DFT results

Within r²SCAN+rVV10, SnSi2O5 (No. 33) is found to have a magnetic moment of 0.00 Bohr magnetons per atom. Sr5C2Te (No. 44) was studied in r2SCAN, where its magnetic moment equals 0.00 Bohr magnetons per atom. Within r2SCAN, SrFe5Ni4Si4 (No. 140) is found to have a magnetic moment of 0.00 Bohr magnetons per atom. Within r²SCAN+rVV10, NaBi2SbO6 (No. 60) is found to have a magnetic moment of 0.00 Bohr magnetons per atom. Within r2SCAN, Sr2VO4F (No. 14) is found to have a magnetic moment of 0.00 Bohr magnetons per atom. Sc2NbO5 (No. 12) was studied in r2SCAN, where its magnetic moment equals 0.12 Bohr magnetons per atom. SrZr2NbN5 (Cmcm) was studied in r2SCAN, where its magnetic moment equals 0.00 Bohr magnetons per atom. MgBeTe2 (No. 26) was studied in r²SCAN+rVV10, where its magnetic moment equals 0.00 Bohr magnetons per atom. As measured, FeNi3 (Pm-3m) has a saturation moment per atom of 1.22 μB (single crystal, 300 K, atomically ordered, volume magnetization). L12 FeNi3 (Pm-3m) was studied in r2SCAN, where its magnetic moment equals 1.33 Bohr magnetons per atom. Within r2SCAN, BaSr2Be6Al3As9 (P63) is found to have a magnetic moment of 0.00 Bohr magnetons per atom. Within r²SCAN+rVV10, RuNb2O7 (No. 4) is found to have a magnetic moment of 0.00 Bohr magnetons per atom. Within r2SCAN, Pd5B (No. 14) is found to have a magnetic moment of 0.00 Bohr magnetons per atom. Within r2SCAN, VH2 (No. 139) is found to have a magnetic moment of 0.00 Bohr magnetons per atom. SnVF4 (No. 194) was studied in r²SCAN+U+rVV10 (remark: the magnetic order is undecided), where its magnetic moment equals 0.00 Bohr magnetons per atom. Within r²SCAN+U+rVV10, Co2Sb2O5 (C2/c) is found to have a magnetic moment of 0.00 Bohr magnetons per atom. Li2MgNiO4 (No. 139) was studied in r2SCAN, where its magnetic moment equals 0.00 Bohr magnetons per atom. Zr2VAl3 (No. 166) was studied in r2SCAN, where its magnetic moment equals 0.00 Bohr magnetons per atom. Within r2SCAN, Ir2SiO7 (No. 15) is found to have a magnetic moment of 0.00 Bohr magnetons per atom. Within HSE06, NdCuO3 (R-3c) (remark: 4f moments left out) is found to have a magnetic moment of 0.00 Bohr magnetons per atom. SnO2(N2O4) (No. 29) was studied in r²SCAN+rVV10, where its magnetic moment equals 0.00 Bohr magnetons per atom. Within HSE06, NiTi2NbN5 (No. 12) is found to have a magnetic moment of 0.00 Bohr magnetons per atom. Within r2SCAN, MnSe (P4/nmm) is found to have a magnetic moment of 0.00 Bohr magnetons per atom. Ti4Mn6AlGe (P-3m1) was studied in PBEsol, where its magnetic moment equals 0.00 Bohr magnetons per atom. Cu2AgIn3 (No. 157) was studied in r2SCAN, where its magnetic moment equals 0.00 Bohr magnetons per atom.